Calculated properties

Q: What does DFT (PBE) give for monoclinic Au2MgPt8Zn (Cm) (remark: doubtful: it includes the strain energy of another functional's geometry)?
A: The energy relative to the composition-weighted average of AuMgPt4 and AuZnPt4 in their P-6 forms is -0.053 meV atom⁻¹.